Calculated properties

compound & space group & case & method & theoretical electronic band gap [eV] \\
\hline
Al2GeSiO7 & Cm & (010) surface, 3.9 Å film & HSE06@PBE & 2.95 \\
CrNiTe$_{2}$ & - & thin film exposing the (11$\bar{2}$0) face, film thickness ~8 Å & PBE & 0.00 \\
CsRbSiBrI5 & Imm2 & (010) surface, 7.9 Å film & HSE06@PBE & 1.49 \\
TiSSe & P6$_{3}$mc & free-standing 2D crystal, thickness of 3 layers & r2SCAN & 0.46 \\